Simulation summary

In (R-3m) | PBE | a-axis length: 3.538 Å | c lattice constant: 7.585 Å | mass density: 6.956 g/cm³ | mean nearest-neighbour (NN) spacing: 3.250 Å | minimum distance between any two atoms: 3.250 Å; vs experiment: In (distorted cubic close-packed, I4/mmm): density 7.29 g/cm³ (298 K)
AlN (F-43m) | HSEsol | calculated largest energy gap near the Fermi level: 4.495 eV | calculated energy gap between occupied and unoccupied states: 4.495 eV; vs experiment: band gap 5.34 eV (zinc blende, indirect)
SnO (Pmn21, No. 31), two-dimensional crystal, 1 layer | LDA | EA: 3.1 eV; vs experiment: SnO (P4/nmm): electron affinity 3.8 eV (printed film about 4 nm thick, UPS)
alpha-Al3Y, neutral aluminum-on-yttrium antisite, 24-atom cell | LAK | mean density of states in a window of roughly ±0.4 eV centred on EF: 0.317 states/eV per atom
FeMgCaH6 (F-43m, No. 216), indium on the iron site, 1 in 4 | r2SCAN | a-axis length: 6.862 Å | mean distance between the dopant and its 6 nearest neighbours: 1.904 Å | relative change in mean atomic volume: 8.140 %
InGaAl4N6 (Cm), neutral Al vacancy (site 2 of 4), 36-atom cell, from the pure elements | PET-OMat-S+D3(BJ) (machine-learned potential) | E_form: 9.5 eV
tetragonal WSi2, nickel on the silicon site, under -3.6% of biaxial strain in the (001) plane, 25% Ni | revPBE | mean density of states in a window of roughly ±0.4 eV centred on EF: 0.782 states/eV per atom
MoTi (Cmmm, No. 65), neutral titanium-on-molybdenum antisite, 32-atom cell, Ti-rich | r2SCAN | E_form: 0.0 eV
zinc-blende GaP (F-43m), (110) surface, 9.7 Å film | MS2 | EA: 4.3 eV; vs experiment: electron affinity 3.45 eV (single crystal, (110) face, cleaved surface, approximate preliminary value, photoemission)
InGa5P3As3 (P31m) | PET-OMat-S (machine-learned potential) | formation enthalpy: -0.3 eV atom⁻¹
ordered Sc0.6In0.4N (C2/m, No. 12), zirconium on the scandium site (site 1 of 2), 1 in 9 | PBE | a-axis length: 10.76 Å | lattice parameter b: 3.266 Å | c lattice constant: 7.978 Å | mean distance between the dopant and its 6 nearest neighbours: 2.255 Å | relative change in mean atomic volume: 0.540 %
Mg3SSe2 (100) (I-4m2, No. 119), 8.3 Å film | PBE+D3(BJ) | EA: 3.4 eV
ZrSSe (C2/m, No. 12), two-dimensional crystal, 2 layers | rev-vdW-DF2 | electron effective mass m*: 0.54 mₑ
NbTiC2 (R-3m, No. 166) | PBEsol | formation enthalpy: -0.8 eV atom⁻¹
Hf2MgN3I (P4/mmm, No. 123), neutral nitrogen vacancy (6-fold site), 28-atom cell, from the pure elements | r2SCAN (remark: doubtful) | E_form: 4.2 eV
CsCl-type CsI (Pm-3m), (110) surface, 6.6 Å film | HSE06@PBE | ionization potential: 5.7 eV; vs experiment: CsI (Pm-3m): ionisation energy 6.45 eV (photoelectric threshold)
ferroelectric NaNO2 (010), 8.2 Å film | MACE-MPA-0+D3(BJ) (machine-learned potential) | surface energy per unit area: 0.6 J/m^2
Ni4MgO5 (R-3m, No. 166), neutral oxygen vacancy (site 2 of 3), 40-atom cell | PBEsol | avg. 1NN radial relaxation around the defect (+ outward, − inward): -0.097 Å | largest atomic shift in the host crystal: 0.103 Å
FeCo (11-20) (P-6m2, No. 187), 3.6 Å film | PBEsol | surface energy per unit area: 2.7 J/m^2
ordered Si0.5Sn0.5 (P-6m2, No. 187) | PET-OMAD-S (machine-learned potential) | formation enthalpy: 0.1 eV atom⁻¹
SnPdAg2 (P21/m, No. 11) | PBEsol | mean density of states in a window of roughly ±0.2 eV centred on EF: 0.346 states/eV per atom
Bi3Al2Ga (Imm2, No. 44) | r2SCAN | formation enthalpy: 0.0 eV atom⁻¹
PtTiSe2Te2 (Pm, No. 6), neutral titanium vacancy, 24-atom cell | r²SCAN+rVV10 | mean density of states in a window of roughly ±0.4 eV centred on EF: 0.346 states/eV per atom
Ti3TaN4 (P-3m1, No. 164), neutral tantalum-on-titanium antisite (site 1 of 2), 32-atom cell | PBE | avg. 1NN radial relaxation around the defect (+ outward, − inward): 0.003 Å | largest atomic shift in the host crystal: 0.053 Å
HgCd2STe2 (010) (Imm2, No. 44), 4.5 Å film | r2SCAN | EA: 4.2 eV
SnTiBa2O6 (P4/mmm, No. 123) | r2SCAN (remark: doubtful: it includes the strain energy of another functional's geometry) | formation enthalpy: -2.9 eV atom⁻¹
Ga2InPSb2 (Imm2, No. 44), neutral gallium vacancy (next to 2 P and 2 Sb), 30-atom cell | PBEsol | avg. 1NN radial relaxation around the defect (+ outward, − inward): -0.241 Å | largest atomic shift in the host crystal: 0.485 Å
In2Al4TeSe3S2, two-dimensional crystal | r²SCAN+D4 | calculated band gap: 2.4 eV
InLi3 (Fm-3m, No. 225) | PBE | mean density of states in a window of roughly ±0.2 eV centred on EF: 0.405 states/eV per atom | mean magnitude of the group velocity on the Fermi surface: 8.374 10⁵ m/s
In3NAs2 (100) (I-4m2, No. 119), 6.1 Å film | r2SCAN | mean nearest-neighbour (NN) spacing: 2.392 Å | geometric slab thickness excluding atomic radii: 4.912 Å | minimum distance between any two atoms: 2.160 Å
CoScTe (110) (F-43m, No. 216), 8.4 Å film | RPBE (remark: doubtful: it includes the strain energy of another functional's geometry) | surface energy per unit area: 1.0 J/m^2
α-NaN3 (100), 11.8 Å film | PBEsol | surface energy per unit area: 0.2 J/m^2